First-principles data

* Im-3m Na(111) on P63/mmc NbSe2(0001), fit 2: r2SCAN+rVV10 ideal work of separation 1.58 J/m^2, smallest cross-interface atomic separation 2.85 Å, work function difference (film minus the substrate) -3.09 eV
* W (110) (Pm-3n)/HfO2 (100) (P42/nmc), lattice match 3: r2SCAN+rVV10 smallest cross-interface atomic separation 2.05 Å, interface dipole potential 0.864 eV
* ZnS (110) (F-43m)/K3AuO (110) (Pm-3m), lattice match 3: r2SCAN+rVV10 ideal work of separation 0.210 J/m^2, smallest cross-interface atomic separation 3.10 Å, interface dipole potential 1.43 eV
* F-43m AlAs(100) on P4/nmm BiOI(001), fit 2: r2SCAN+rVV10 ideal work of separation 0.217 J/m^2, smallest cross-interface atomic separation 3.09 Å, interface dipole potential 0.531 eV
* F-43m GaP(110) on Fd-3m Ge(100), fit 4: r2SCAN+rVV10 with HSE06 band edges valence band offset of the film with respect to the substrate -1.03 eV, conduction band offset of the film with respect to the substrate 0.507 eV; vs expt.: the interface of Ge with GaP: valence band offset = 0.8 eV (in size, photoemission), conduction band offset = 0.77 eV (in size, (110) face, amorphous Ge on GaP(110), photoemission)
* Mo3Ga (110) (Pm-3n) on top of AlF3 (10-14) (R-3c), lattice match 2: r2SCAN+rVV10 with HSE06 band edges (remark: this method failed a lab check: a barrier's change between two metals on one substrate) n-type barrier height 3.20 eV, p-type barrier height 7.54 eV
* Al2O3 (0001) (R-3c)/Ge (111) (Fd-3m): r2SCAN+rVV10 ideal work of separation 0.851 J/m^2, smallest cross-interface atomic separation 1.86 Å, interface dipole potential -1.30 eV
* Al (001) bonded to AlF3 (01−12) (rhombohedral trifluoride type): r2SCAN+rVV10 with HSE06 band edges n-type barrier height 2.22 eV
* (311)-oriented D03 Fe3Ga surface: r²SCAN γ_surf 1.92 J/m^2
* Ca6In2O (Fm-3m): r²SCAN (remark: the magnetic order is undecided) net magnetic moment μ 0.20 Bohr magnetons per atom
* HfH2 (101) (I4/mmm)/AgAlTe2 (101) (I-42d), lattice match 2: r2SCAN+rVV10 smallest cross-interface atomic separation 2.38 Å, interface dipole potential -0.361 eV
* Ru3W on amorphous HfSiO4: r2SCAN with HSE06 band edges (remark: a learned potential made the glass; doubtful) p-type barrier height 4.23 eV
* ZnO (11-20) (P63mc)/Ba3V2O8 (0001) (R-3m): r2SCAN+rVV10 ideal work of separation 0.805 J/m^2, smallest cross-interface atomic separation 2.03 Å, interface dipole potential 2.61 eV
* Pt (100) (Fm-3m)/TlCl (100) (Pm-3m): r2SCAN+rVV10 (remark: this method failed a lab check: work of separation) ideal work of separation 0.908 J/m^2
* ScS (100) (Fm-3m)/ScSe (100) (Fm-3m): r2SCAN+rVV10 ideal work of separation 0.553 J/m^2, smallest cross-interface atomic separation 2.85 Å, work function difference (film minus the substrate) -0.210 eV
* Mg3P2 (110) (Ia-3)/AlAs (110) (F-43m): r2SCAN+rVV10 ideal work of separation 0.892 J/m^2, smallest cross-interface atomic separation 2.36 Å, interface dipole potential -1.05 eV
* I-42m Cu2ZnGeSe4(001) on P21/m HfSe3(001): r2SCAN+rVV10 with HSE06 band edges valence band offset of the film with respect to the substrate 0.319 eV, conduction band offset of the film with respect to the substrate 0.288 eV
* Fm-3m ErSb(100) on P4/mbm Mo3B2(100): r2SCAN+rVV10 ideal work of separation 2.70 J/m^2, smallest cross-interface atomic separation 2.41 Å, work function difference (film minus the substrate) -0.423 eV
* ZnSe (100) (F-43m)/CuScO2 (11-20) (P63/mmc): r2SCAN+rVV10 ideal work of separation 0.991 J/m^2, smallest cross-interface atomic separation 1.97 Å, interface dipole potential 1.33 eV
* WB2 (0001) (P63/mmc) on top of NiBr2 (0001) (R-3m): r2SCAN+rVV10 with HSE06 band edges (remark: this method failed a lab check: a barrier's change between two metals on one substrate) n-type barrier height 1.02 eV, p-type barrier height 2.27 eV
* Ta3AlC2 (0001) (P63/mmc)/CaCN2 (01-12) (R-3m): r2SCAN+rVV10 smallest cross-interface atomic separation 2.15 Å, interface dipole potential 2.06 eV
* NaYS2 (0001) (R-3m)/Ba2ZnAs2 (010) (Ibam): r2SCAN+rVV10 ideal work of separation 0.651 J/m^2, smallest cross-interface atomic separation 2.75 Å, interface dipole potential -1.21 eV
* Pr2O3 (0001) (P-3m1)/Si (111) (Fd-3m) heterointerface: r2SCAN+rVV10 with HSE06 band edges (remark: 4f levels left out) valence band offset of the film with respect to the substrate -3.50 eV, conduction band offset of the film with respect to the substrate 0.584 eV; vs expt.: the interface of Si with Pr2O3: valence band offset = 1.1 eV (in size, film, XPS), conduction band offset = 1.1 eV (Pr2O3's edge is the higher)
* MoCu2Se4 bilayer: r2SCAN+rVV10 (remark: this method failed a lab check: work of separation) W_sep 0.320 J/m^2